First-principles data

Task: estimate the r²SCAN+D4 result for Hg$_{3}$ZnSe$_{4}$ (R3m) (+2% biaxial strain in the (11-20) plane).
Answer: energy relative to the unstrained structure 5.588 meV/atom and mean biaxial stress (tension positive) 1.633 GPa

Task: estimate the DFT (PBEsol) result for MgZnGeS$_{4}$ (I$\bar{4}$) (+2.4% uniaxial strain along [110]).
Answer: energy relative to the unstrained structure 2.227 meV/atom and uniaxial stress σ (positive in tension) 1.386 GPa